Calculated properties

According to rev-vdW-DF2, PtF6 adsorbed on Si-terminated PtSi(011) (axes b < a < c) carrying 5.7 preadsorbed I per nm² (slab cell with a surface area of 1.58 nm²) (remark: the surface itself rearranges; includes a transfer of charge that depends on the cell, and is probably overstated; an adsorbed state may be short-lived; only a state on top of the layer, and a chemisorbed one may have been missed) has a longest Pt-F bond length within the adsorbate of 1.97 Å.